Calculated properties

In1 P1 S4 (#82), (112) surface, S-terminated, with InP beneath, from the bulk band edges by HSE06 -> electron affinity 3.40 eV
theta-Al2O3 (C2/m), F on O's site next to Ga on Al's site by HSE06 -> net spin moment (charge +1) 0 μB, net spin moment (charge -1) 0 μB
Be3 O4 Sr1 (#190), oxygen vacancy defect, Wyckoff 2d, x = 2/3, y = 1/3, z = 0.25 by r2SCAN with HSE06 band edges (remark: further charges may be stable) -> transition level above valence band (+2/+1) 3.33 eV, transition level below conduction band (+2/+1) 2.40 eV, transition level above valence band (+1/0) 4.13 eV, transition level below conduction band (+1/0) 1.59 eV
O19 Ta6 Te2 (#176), carbon incorporated on the oxygen sublattice, crystallographic site 12i, (x, y, z) = (0.06, 0.63, 0.56) by r2SCAN+rVV10 with HSE06 band edges (remark: further charges may be stable) -> emission width at 300 K (hole capture at charge -2) 0.57 eV
monoclinic zirconium(IV) oxide (#14), complex of a zirconium vacancy defect and niobium incorporated on the zirconium sublattice by r2SCAN (remark: v_Zr can rearrange into a lower defect) -> binding energy (positive if they attract) (Nb_Zr(+1) + v_Zr(-4) → Nb_Zr–v_Zr(-3)) 1.15 eV, binding energy (positive if they attract) (Nb_Zr(0) + v_Zr(-4) → Nb_Zr–v_Zr(-4)) 0.32 eV
β-Mg2P2O7 (C2/m), (11-1) surface, ending in half a plane of O over half a plane of O and P, from the bulk band edges by r2SCAN -> electron affinity 2.92 eV
Al1 Nd2 Ni2 (#71), (001) surface, Nd-terminated, with Ni₂Al beneath by r2SCAN -> work function 2.24 eV
NiAs-type RhBi (P63/mmc), (10-10) surface, ending in Bi over 2 Rh by r2SCAN -> tensile surface stress averaged over directions 0.1 N/m
MgZn7Se8 (F-43m), (110) surface, ending in MgZn3Se4 over Zn4Se4, from the bulk band edges by r2SCAN -> electron affinity 4.00 eV
Ca4 Ni1 O6 (#167), (10-11) surface, O-terminated, with 2 Ca beneath, from the bulk band edges by HSE06 -> ionization potential 4.87 eV
Ba1 P3 Pt2 (#14), hydrogen at an interstitial site, growth conditions most conducive to defect formation by r2SCAN with HSE06 band edges -> formation energy with Fermi level in mid gap 0.76 eV
Ca3Cu4Al2 (C2/m), (001) surface, ending in Ca over Cu by r2SCAN -> surface energy 0.85 J/m2